Simulation summary

Calculations on Al(OEt)3 adsorbed on bare Cu(111) (molecularly adsorbed at 0.67 per nm²) with rev-vdW-DF2 (remark: the same calculation in r2SCAN+rVV10 missed its lab check; counts from the monomer, though the vapour can be largely dimers) yield a ΔE_ads (negative means binding) of -1.62 eV.

With PBEsol (partly with r2SCAN force constants) + T-matrix and Boltzmann transport, we obtain for interstitial Mg in 4H-SiC (P63mc) (4H polytype, charge +2, no free-carrier scattering, 1e20 defects/cm³, averaged over directions) (remark: the same calculation in r2SCAN missed its lab check on dopants that give free carriers; the defect's scattering is probably a little low; from a small supercell, whose images affect the defect strongly) a lattice thermal conductivity at room temperature with defect scattering from force-constant changes only (defect mass neglected) of 297 W m⁻¹ K⁻¹.

With DFT (r2SCAN), we obtain for an O atom (bonded to 1 In and 3 Zn; 2.60 Å from the defect) at an O vacancy holding one H (charge +1; as H on metal; the missing O was bonded to 1 In and 3 Zn; nearest metals Zn at 1.9 Å, In at 2.1 Å, Zn at 2.3 Å, Zn at 2.8 Å and Zn at 3.2 Å) in amorphous In-Zn oxide (In:Zn = 1:3) (remark: such values missed their lab check; a learned potential made the glass; the sign means little, as η is near 1) a ¹⁷O QCC (C_Q) of -1.85 MHz and an EFG asymmetry parameter η of 0.90.

With transition-state theory on ωB97M-V//r2SCAN+rVV10, we obtain for the reaction O-[C5H13O2Si]* + Hf(NMe2)4 → O-Hf(NMe2)3* + [C5H13O2Si]NMe2 (Hf(NMe2)4 = tetrakis(dimethylamido)hafnium) at a full inhibitor layer of trimethoxy(propyl)silane (bound by Si(nPr)(OMe)3 + H* → SiC5H13O2* + CH4O; 1.6 per nm²) on amorphous Ta2O5 surface with an OH density of 4.7 nm⁻² (lateral cell area 1.27 nm², under 10 Pa of gas) (remark: not checked against measurements; an unconfirmed saddle; one patch of a glass that a learned potential made; the slab has a lower form; with estimated vibrations) a decadic logarithm of the rate coefficient in s⁻¹ for reaction out of the adsorbed state at 250 °C of -7.9.

With HSE06 on r2SCAN geometries, we obtain for an In atom (bonded to 6 O at 2.12 to 2.43 Å) in InGaZnO4 in the amorphous phase (melt-quench model no. 6, without defects) (remark: such values missed their lab check, which had only other elements; a learned potential made the glass; the sign means little, as η is near 1) a ¹¹⁵In nuclear quadrupole coupling constant (C_Q) of -161 MHz.

With harmonic transition-state theory on rev-vdW-DF2, we obtain for the reaction CH3CCHCCH3* → CH3CCHCCH2* + H* on Al/Sc-terminated Al3Sc(111) (remark: this method missed its lab check on barriers) a log10 kf(200 °C) in s⁻¹ of 4.1, a log10 kf(300 °C) in s⁻¹ of 5.6, a log10 kf(400 °C) in s⁻¹ of 6.7 and a base-10 logarithm of the per-site reverse rate constant in s⁻¹ at 300 °C and unit coverages of 8.5.

With HSE06-D3(BJ) on r2SCAN+rVV10 geometries, we obtain for a parallel bilayer of BN sliding from Ab Bc to Ab Ca stacking (under a vertical pressure of 2 GPa, sites lettered from the bottom, anions in capitals) (remark: not checked against measurements) an electrostatic potential step change (top − bottom, in vacuum) of -321.8 mV and a 2D ferroelectric polarization (half the magnitude of the out-of-plane dipole change per area on switching) of 1.425 pC/m.

With r2SCAN+rVV10, we obtain for single Nb atom on freestanding pristine monolayer SnS2 in the 1T phase (where the adatom comes to rest) a Bader charge on the Nb atom of 1.35 e, a nearest-neighbour Nb–S distance of 2.38 Å and a nearest-neighbour Nb–Sn distance of 2.67 Å.

Calculations on orthorhombic NiSi (Pnma) (MnP structure with b < a < c, under (001) biaxial tension, equal in-plane strains, zero out-of-plane normal stress) with DFT (r2SCAN) yield a lowest vibrational frequency of a small supercell biaxially strained by 9% (rigid translations removed, imaginary shown as negative) of 1.91 THz.

Calculations on the gas-phase dissociative electron attachment e⁻ + ScI2 → ScI⁻ + I with CCSD(T)//ωB97X-D3(BJ) (remark: not checked against measurements) yield a thermodynamic threshold (T = 0 K) of 2.16 eV.

Calculations on two Sc atoms substituting for Al, paired, at the 180° domain wall on (10-10) in wurtzite AlN (zigzag IDB*, q = 0, defect sites (0.333, 0.667, 0) and (-0.667, -0.333, 0) in the nonpolar parent cell, 1 defect per 93 Å²) with r2SCAN+rVV10 (remark: not checked against measurements) yield a defect binding energy at the domain wall, where positive values favor binding of 0.062 eV and a defect energy offset between the two domains, magnitude of 0.000 eV.

Calculations on Ir_2/SiO2(101) (α-cristobalite, 4.9 Si-CH3 nm⁻²) (most stable configuration found, no reaction with the surface) with rev-vdW-DF2 (remark: the same calculation in r2SCAN+rVV10 missed its lab check; rests on an intact structure that is metastable against reacting with the surface) yield an energy gain per atom on clustering of isolated adatoms (positive if clustering is favorable) of 2.43 eV, a binding energy of one atom to the rest of the adsorbed cluster, relative to an isolated adatom (positive if bound) of 4.86 eV, a per-atom energy with the bulk metal as zero of 4.82 eV and an Eb/n relative to isolated gas-phase atoms (positive = bound) of 2.89 eV.